{"compound": "amorphous InZnO_x (In/Zn = 1/5)", "system": "Zn atom (neighbours O at 1.92, 1.95 and 2.00 Å; H at 1.63 Å; nearest metal Zn at 2.64 Å; 1.63 Å from the defect) at interstitial H (charge -1; as H on metal; nearest metals Zn at 1.6 Å, Zn at 1.7 Å, Zn at 2.9 Å, Zn at 3.2 Å and Zn at 3.2 Å)", "method": "HSE06 ΔSCF on r²SCAN geometries", "remark": "not checked against measurements; a learned potential made the glass; usually not the lowest form at this charge; includes a lasting rearrangement of the glass; without the cell's charged background, about 0.2 eV higher per unit of positive charge", "Zn 2p core-level shift (CLS) from the mean Zn binding energy in the pristine film [eV]": -0.04}